First-principles data

Calculations on rhombohedral La3O2NSe (R3m) (temperature: 300) with r²SCAN yield a lattice thermal conductivity in its best direction at 300 K by the Boltzmann equation in r2SCAN of 6.09 W/(m K), a lattice thermal conductivity in its worst direction at 300 K by the Boltzmann equation in r2SCAN of 4.78 W/(m K), a ratio of the best direction's lattice thermal conductivity to the worst's at 300 K by the Boltzmann equation in r2SCAN of 1.27, a mean lattice thermal conductivity with one isotope of each element at 300 K by the Boltzmann equation in r2SCAN of 5.69 W/(m K), a mean width of the phonons, as a share of their frequency, at 300 K by the Boltzmann equation in r2SCAN of 2.5 % and a share of the lattice thermal conductivity that is tunnelling between modes at 300 K by the Boltzmann equation in r2SCAN of 3 %.
Calculations on AlTaO4 (I41md) (temperature: 300, grain: 20) with r²SCAN yield a lattice thermal conductivity in its best direction at 300 K by the Boltzmann equation in r2SCAN of 10.98 W/(m K), a lattice thermal conductivity in its worst direction at 300 K by the Boltzmann equation in r2SCAN of 10.56 W/(m K), a ratio of the best direction's lattice thermal conductivity to the worst's at 300 K by the Boltzmann equation in r2SCAN of 1.04, a mean lattice thermal conductivity with one isotope of each element at 300 K by the Boltzmann equation in r2SCAN of 10.84 W/(m K), a mean width of the phonons, as a share of their frequency, at 300 K by the Boltzmann equation in r2SCAN of 1.9 % and a share of the lattice thermal conductivity that is tunnelling between modes at 300 K by the Boltzmann equation in r2SCAN of 4 %.
With r²SCAN, we obtain for trigonal Mg2HgF6 (P-31m) a lattice thermal conductivity in its best direction at 300 K by the Boltzmann equation in r2SCAN of 4.86 W/(m K), a free path beyond which half of the heat is carried at 300 K by the Boltzmann equation in r2SCAN of 18.6 nm, a mean lattice thermal conductivity with one isotope of each element at 300 K by the Boltzmann equation in r2SCAN of 4.52 W/(m K) and a share of the heat-carrying phonons' scattering that is by four-phonon collisions at 300 K by the Boltzmann equation in r2SCAN of 9 %.
Calculations on tetragonal Cd2GeSiAs4 (I-4) (temperature: 300, grain: 50) with r2SCAN+rVV10 yield a lattice thermal conductivity in its best direction at 300 K by the Boltzmann equation in r2SCAN of 6.96 W/(m K), a lattice thermal conductivity in its worst direction at 300 K by the Boltzmann equation in r2SCAN of 6.33 W/(m K), a ratio of the best direction's lattice thermal conductivity to the worst's at 300 K by the Boltzmann equation in r2SCAN of 1.10, a mean lattice thermal conductivity with one isotope of each element at 300 K by the Boltzmann equation in r2SCAN of 6.83 W/(m K), a mean width of the phonons, as a share of their frequency, at 300 K by the Boltzmann equation in r2SCAN of 1.2 % and a free path beyond which half of the heat is carried at 300 K by the Boltzmann equation in r2SCAN of 216.2 nm.
With r²SCAN, we obtain for orthorhombic IrAsTe (Pmn21) (temperature: 300) a lattice thermal conductivity in its best direction at 300 K by the Boltzmann equation in r2SCAN of 34.59 W/(m K), a lattice thermal conductivity in its worst direction at 300 K by the Boltzmann equation in r2SCAN of 23.99 W/(m K), a ratio of the best direction's lattice thermal conductivity to the worst's at 300 K by the Boltzmann equation in r2SCAN of 1.44, a mean lattice thermal conductivity with one isotope of each element at 300 K by the Boltzmann equation in r2SCAN of 28.92 W/(m K), a mean width of the phonons, as a share of their frequency, at 300 K by the Boltzmann equation in r2SCAN of 0.2 % and a share of the lattice thermal conductivity that is tunnelling between modes at 300 K by the Boltzmann equation in r2SCAN of 0.0 %.
With r²SCAN, we obtain for CsTa(BO3)2 (R-3m) (temperature: 300) a lattice thermal conductivity in its best direction at 300 K by the Boltzmann equation in r2SCAN of 2.36 W/(m K), a lattice thermal conductivity in r2SCAN at 300 K in the worst direction of 0.54 W/(m K), a ratio of the lattice thermal conductivity in r2SCAN at 300 K in the best direction to that in the worst of 4.4, a mean lattice thermal conductivity with one isotope of each element at 300 K by the Boltzmann equation in r2SCAN of 1.76 W/(m K), a mean width of the phonons, as a share of their frequency, in r2SCAN at 300 K of 6.4 % and a share of the lattice thermal conductivity that is tunnelling between modes at 300 K by the Boltzmann equation in r2SCAN of 17 %.
With r²SCAN, we obtain for LiNbO3-type ZnTiO3 (temperature: 300) a lattice thermal conductivity in its best direction at 300 K by the Boltzmann equation in r2SCAN of 5.70 W/(m K), a lattice thermal conductivity in its worst direction at 300 K by the Boltzmann equation in r2SCAN of 5.02 W/(m K), a ratio of the best direction's lattice thermal conductivity to the worst's at 300 K by the Boltzmann equation in r2SCAN of 1.14, a mean lattice thermal conductivity with one isotope of each element at 300 K by the Boltzmann equation in r2SCAN of 5.29 W/(m K), a mean width of the phonons, as a share of their frequency, in r2SCAN at 300 K of 3.4 % and a share of the lattice thermal conductivity that is tunnelling between modes at 300 K by the Boltzmann equation in r2SCAN of 11 %.
Calculations on Li4ScF7 (F-43m) with r²SCAN yield a lattice thermal conductivity in its best direction at 300 K by the Boltzmann equation in r2SCAN of 9.20 W/(m K), a free path beyond which half of the heat is carried at 300 K by the Boltzmann equation in r2SCAN of 27.1 nm, a mean lattice thermal conductivity with one isotope of each element at 300 K by the Boltzmann equation in r2SCAN of 9.22 W/(m K) and a share of the heat-carrying phonons' scattering that is by four-phonon collisions at 300 K by the Boltzmann equation in r2SCAN of 15 %.
Calculations on Be3WN4 (P63mc) with r²SCAN yield a lattice thermal conductivity in its best direction at 300 K by the Boltzmann equation in r2SCAN of 26.78 W/(m K), a free path beyond which half of the heat is carried at 300 K by the Boltzmann equation in r2SCAN of 80.3 nm, a mean lattice thermal conductivity with one isotope of each element at 300 K by the Boltzmann equation in r2SCAN of 24.11 W/(m K) and a share of the heat-carrying phonons' scattering that is by four-phonon collisions at 300 K by the Boltzmann equation in r2SCAN of 4 %.
With r²SCAN, we obtain for trigonal BaCu2SnS4 (P3121) a lattice thermal conductivity in its best direction at 300 K by the Boltzmann equation in r2SCAN of 1.88 W/(m K), a free path beyond which half of the heat is carried at 300 K by the Boltzmann equation in r2SCAN of 70.4 nm, a mean lattice thermal conductivity with one isotope of each element at 300 K by the Boltzmann equation in r2SCAN of 1.85 W/(m K) and a share of the heat-carrying phonons' scattering that is by four-phonon collisions at 300 K by the Boltzmann equation in r2SCAN of 8 %.
Calculations on tetragonal Li2SrTiO4 (I-42m) with r²SCAN yield a lattice thermal conductivity in its best direction at 300 K by the Boltzmann equation in r2SCAN of 4.99 W/(m K), a free path beyond which half of the heat is carried at 300 K by the Boltzmann equation in r2SCAN of 15.7 nm, a mean lattice thermal conductivity with one isotope of each element at 300 K by the Boltzmann equation in r2SCAN of 4.95 W/(m K) and a share of the heat-carrying phonons' scattering that is by four-phonon collisions at 300 K by the Boltzmann equation in r2SCAN of 7 %.
With r²SCAN, we obtain for trigonal CuTh3PO5 (P3m1) (temperature: 300) a lattice thermal conductivity in its best direction at 300 K by the Boltzmann equation in r2SCAN of 9.83 W/(m K), a mean lattice thermal conductivity with one isotope of each element at 300 K by the Boltzmann equation in r2SCAN of 7.22 W/(m K), a share of the heat-carrying phonons' scattering that is by four-phonon collisions at 300 K by the Boltzmann equation in r2SCAN of 3 %, a free path beyond which half of the heat is carried at 300 K by the Boltzmann equation in r2SCAN of 40.7 nm, a lattice thermal conductivity along a at 300 K by the Boltzmann equation in r2SCAN of 9.83 W/(m K) and a lattice thermal conductivity along b at 300 K by the Boltzmann equation in r2SCAN of 9.83 W/(m K).
With r²SCAN, we obtain for anatase TiO2 (I41/amd) (temperature: 300) a lattice thermal conductivity in its best direction at 300 K by the Boltzmann equation in r2SCAN of 11.96 W/(m K), a lattice thermal conductivity in its worst direction at 300 K by the Boltzmann equation in r2SCAN of 7.21 W/(m K), a ratio of the best direction's lattice thermal conductivity to the worst's at 300 K by the Boltzmann equation in r2SCAN of 1.66, a mean lattice thermal conductivity with one isotope of each element at 300 K by the Boltzmann equation in r2SCAN of 10.41 W/(m K), a mean width of the phonons, as a share of their frequency, at 300 K by the Boltzmann equation in r2SCAN of 3.8 % and a free path beyond which half of the heat is carried at 300 K by the Boltzmann equation in r2SCAN of 25.3 nm.
Calculations on orthorhombic TbAgTe2 (P212121) (temperature: 300) with r²SCAN yield a lattice thermal conductivity in its best direction at 300 K by the Boltzmann equation in r2SCAN of 0.77 W/(m K), a mean lattice thermal conductivity with one isotope of each element at 300 K by the Boltzmann equation in r2SCAN of 0.75 W/(m K), a share of the heat-carrying phonons' scattering that is by four-phonon collisions at 300 K by the Boltzmann equation in r2SCAN of 12 % and a free path beyond which half of the heat is carried at 300 K by the Boltzmann equation in r2SCAN of 32.9 nm.
With r²SCAN, we obtain for Rh2S3 (R-3c) (temperature: 300) a lattice thermal conductivity in its best direction at 300 K by the Boltzmann equation in r2SCAN of 27.81 W/(m K), a lattice thermal conductivity in its worst direction at 300 K by the Boltzmann equation in r2SCAN of 24.77 W/(m K), a ratio of the best direction's lattice thermal conductivity to the worst's at 300 K by the Boltzmann equation in r2SCAN of 1.12, a mean lattice thermal conductivity with one isotope of each element at 300 K by the Boltzmann equation in r2SCAN of 25.97 W/(m K), a mean width of the phonons, as a share of their frequency, at 300 K by the Boltzmann equation in r2SCAN of 0.4 % and a share of the lattice thermal conductivity that is tunnelling between modes at 300 K by the Boltzmann equation in r2SCAN of 0.0 %.
Calculations on monoclinic BaS2 (C2/c) (temperature: 300) with r²SCAN yield a lattice thermal conductivity in its best direction at 300 K by the Boltzmann equation in r2SCAN of 3.18 W/(m K), a mean lattice thermal conductivity with one isotope of each element at 300 K by the Boltzmann equation in r2SCAN of 3.00 W/(m K), a share of the heat-carrying phonons' scattering that is by four-phonon collisions at 300 K by the Boltzmann equation in r2SCAN of 10 % and a free path beyond which half of the heat is carried at 300 K by the Boltzmann equation in r2SCAN of 23.8 nm.
Calculations on monoclinic CaRh2O4 (P2/m) (temperature: 300, grain: 20) with r²SCAN yield a lattice thermal conductivity in its best direction at 300 K by the Boltzmann equation in r2SCAN of 42.56 W/(m K), a mean lattice thermal conductivity with one isotope of each element at 300 K by the Boltzmann equation in r2SCAN of 25.86 W/(m K), a share of the heat-carrying phonons' scattering that is by four-phonon collisions at 300 K by the Boltzmann equation in r2SCAN of 6 % and a free path beyond which half of the heat is carried at 300 K by the Boltzmann equation in r2SCAN of 49.3 nm.
With r²SCAN, we obtain for orthorhombic Li2TiO3 (Cmc21) (temperature: 300) a lattice thermal conductivity in its best direction at 300 K by the Boltzmann equation in r2SCAN of 15.52 W/(m K), a mean lattice thermal conductivity with one isotope of each element at 300 K by the Boltzmann equation in r2SCAN of 12.28 W/(m K), a share of the heat-carrying phonons' scattering that is by four-phonon collisions at 300 K by the Boltzmann equation in r2SCAN of 6 % and a free path beyond which half of the heat is carried at 300 K by the Boltzmann equation in r2SCAN of 28.5 nm.
With r²SCAN, we obtain for hexagonal LiReN2 (P63/mmc) (temperature: 300) a lattice thermal conductivity in its best direction at 300 K by the Boltzmann equation in r2SCAN of 73.45 W/(m K), a lattice thermal conductivity in r2SCAN at 300 K in the worst direction of 9.31 W/(m K), a ratio of the lattice thermal conductivity in r2SCAN at 300 K in the best direction to that in the worst of 7.9, a mean lattice thermal conductivity with one isotope of each element at 300 K by the Boltzmann equation in r2SCAN of 54.20 W/(m K), a mean width of the phonons, as a share of their frequency, in r2SCAN at 300 K of 1.3 % and a share of the lattice thermal conductivity that is tunnelling between modes at 300 K by the Boltzmann equation in r2SCAN of 0.0 %.
Calculations on K3IrCl6 (R-3) (temperature: 300) with r²SCAN yield a lattice thermal conductivity in its best direction at 300 K by the Boltzmann equation in r2SCAN of 0.53 W/(m K), a lattice thermal conductivity in its worst direction at 300 K by the Boltzmann equation in r2SCAN of 0.51 W/(m K), a ratio of the best direction's lattice thermal conductivity to the worst's at 300 K by the Boltzmann equation in r2SCAN of 1.03, a mean lattice thermal conductivity with one isotope of each element at 300 K by the Boltzmann equation in r2SCAN of 0.52 W/(m K), a mean width of the phonons, as a share of their frequency, in r2SCAN at 300 K of 7.4 % and a share of the lattice thermal conductivity that is tunnelling between modes in r2SCAN at 300 K of 36 %.
Calculations on PrPdSb (F-43m) (temperature: 300) with r²SCAN yield a lattice thermal conductivity in its best direction at 300 K by the Boltzmann equation in r2SCAN of 3.22 W/(m K), a mean lattice thermal conductivity with one isotope of each element at 300 K by the Boltzmann equation in r2SCAN of 3.26 W/(m K), a share of the heat-carrying phonons' scattering that is by four-phonon collisions at 300 K by the Boltzmann equation in r2SCAN of 10 % and a free path beyond which half of the heat is carried at 300 K by the Boltzmann equation in r2SCAN of 21.7 nm.
With r²SCAN, we obtain for tetragonal AgGaS2 (temperature: 300) a lattice thermal conductivity in its best direction at 300 K by the Boltzmann equation in r2SCAN of 1.10 W/(m K), a lattice thermal conductivity in its worst direction at 300 K by the Boltzmann equation in r2SCAN of 0.94 W/(m K), a ratio of the best direction's lattice thermal conductivity to the worst's at 300 K by the Boltzmann equation in r2SCAN of 1.18, a mean lattice thermal conductivity with one isotope of each element at 300 K by the Boltzmann equation in r2SCAN of 1.05 W/(m K), a mean width of the phonons, as a share of their frequency, in r2SCAN at 300 K of 3.6 % and a share of the lattice thermal conductivity that is tunnelling between modes in r2SCAN at 300 K of 11 %.
Calculations on monoclinic ZnBeB2O5 (P21/c) (temperature: 300) with r²SCAN yield a lattice thermal conductivity in its best direction at 300 K by the Boltzmann equation in r2SCAN of 8.21 W/(m K), a mean lattice thermal conductivity with one isotope of each element at 300 K by the Boltzmann equation in r2SCAN of 6.41 W/(m K), a share of the heat-carrying phonons' scattering that is by four-phonon collisions at 300 K by the Boltzmann equation in r2SCAN of 13 % and a free path beyond which half of the heat is carried at 300 K by the Boltzmann equation in r2SCAN of 20.3 nm.
Calculations on tetragonal CuAlSi2P4 (I-4) (temperature: 300) with r²SCAN yield a lattice thermal conductivity in its best direction at 300 K by the Boltzmann equation in r2SCAN of 32.54 W/(m K), a lattice thermal conductivity in its worst direction at 300 K by the Boltzmann equation in r2SCAN of 29.88 W/(m K), a ratio of the best direction's lattice thermal conductivity to the worst's at 300 K by the Boltzmann equation in r2SCAN of 1.09, a mean lattice thermal conductivity with one isotope of each element at 300 K by the Boltzmann equation in r2SCAN of 32.03 W/(m K), a mean width of the phonons, as a share of their frequency, at 300 K by the Boltzmann equation in r2SCAN of 0.6 % and a share of the lattice thermal conductivity that is tunnelling between modes at 300 K by the Boltzmann equation in r2SCAN of 0.0 %.